DFT results

Formula & Space group & System & Functional & Remark & Result \\
\hline
Ge$_5$Te$_4$Se & No. 12 & - & r2SCAN+rVV10 & has imaginary modes; without LO-TO splitting & highest zone-center phonon frequency 153 cm⁻¹ \\
KY(NH$_2$)$_4$ & No. 15 & - & DFT (r2SCAN) & - & formation energy -0.6 eV per atom \\
Cd2Sn2As3P & C2 & at 300 K & r2SCAN+rVV10 & - & cubic forces at classical thermal displacements percent of harmonic 19; four phonon percent of heat carrying phonons scattering 20; tunnelling percent of conductivity 1 \\
Sr3WO6 & C2/m & holes & HSE06 + SOC & - & highest power factor over relaxation time (300 K) 15 ×10¹⁰ W/(m K² s); highest power factor over relaxation time (600 K) 26 ×10¹⁰ W/(m K² s); highest power factor over relaxation time (900 K) 29 ×10¹⁰ W/(m K² s) \\